| Compound | Case | Functional | Remark | Result |
|---|---|---|---|---|
| H-terminated Si(110) | reaction GeH3(g) + H* → GeH4(g) (abstraction by a radical) at a surface Si atom, 1.25 nm² surface cell | r2SCAN+rVV10 | not checked against measurements | adsorption energy before reaction (negative if bound) -0.18 eV; reaction energy (from the separated reactants to the separated products) -0.26 eV; reaction energy (from the separated reactants to the adsorbed products, before desorption) -0.42 eV; desorption energy of the gaseous product 0.15 eV |
| α-cristobalite SiO₂(101) terminated by 4.9 non-geminal single silanol groups per nm² | reaction O-H* + CoCp2 → O-Co(C5H5)* + CpH (first ligand exchange), 1.63 nm² surface cell | HSE06-D3(BJ)//r2SCAN+rVV10 with a ωB97M-V cluster correction | not checked against measurements | adsorption energy before reaction (negative if bound) -0.76 eV; reaction energy (from the separated reactants to the adsorbed products, before desorption) -0.26 eV |